alpha-quartz SiO<sub>2</sub>, complex formed by an arsenic-for-silicon substitution and a carbon-for-oxygen substitution (As<sub>Si</sub>–C<sub>O</sub>), charge 0, C1 symmetry, local vibrational mode: the highest of 2, mainly a stretch of O-C by PBEsol at r2SCAN's lattice (remark: its lab check passed, but had no case like this) -> harmonic wavenumber 1322 cm^-1